cubic perovskite SrTaO3 (Pm-3m), +4.5% biaxial strain in the (110) plane
functional: r2SCAN+SOC
density of electronic states g(E) within roughly 0.2 eV on either side of the Fermi level: 0.245 states/eV per atom
E_strain: 46.66 meV/atom
average in-plane normal stress (+ tensile, − compressive): 12.26 GPa

MoNb2O8 (Cmm2), uniaxially strained by -3.6% along [010], zero transverse strain
functional: hybrid DFT (HSE06)
calculated smallest valence-to-conduction band gap at the same k-point: 3.235 eV
E_strain: 22.71 meV/atom
tension-positive uniaxial stress: -14.27 GPa

C6H11NO5 (P1)
functional: rVV10
Voigt–Reuss–Hill shear modulus: 10.87 GPa
aggregate Young's modulus Y (VRH): 28.49 GPa
ν_VRH: 0.311

NaZn4As3 (P4/mmm)
functional: DFT (r2SCAN)
ΔHf: -0.30 eV atom⁻¹

Cd2Se3Te3Zn4 (P3m1)
functional: DFT (PBEsol)
compression modulus: 52 GPa

CoGe8Pt (C222)
functional: DFT (r2SCAN)
ΔHf: 0.05 eV atom⁻¹

NbCr3Al2C2 (P3m1)
functional: DFT (r2SCAN)
mean atomic volume: 11.8 Å3/atom

Bi2Hf2NiRu (I-42d)
functional: DFT (r2SCAN)
ΔHf: -0.43 eV atom⁻¹

AsPbPd5 (P4/mmm), biaxially strained by -2.4% in the (001) plane
functional: OFR2
remark: doubtful
density of electronic states g(E) within roughly 0.2 eV on either side of the Fermi level: 0.342 states/eV per atom

CsRuO3 (P21/c)
functional: DFT (r2SCAN)
remark: not the ground state; doubtful
largest single-site spin moment (m_max): 0.640 μ_B

Nb2Se10Sn3 (C2/m)
functional: HSE06+D3(BJ)
calculated energy band gap: 0.29 eV

copper(I) aluminate (I-42d)
functional: DFT (r2SCAN)
volumetric mass density: 4.649 g/cm³
nearest-neighbor distance averaged over all atoms: 1.852 Å
a-axis lattice constant: 4.554 Å
cell length c: 8.439 Å
avg. NN distance at the Cu site (4 neighbors): 2.116 Å
measured: CuAlO2 (delafossite, R-3m): density 5.06 g/cm³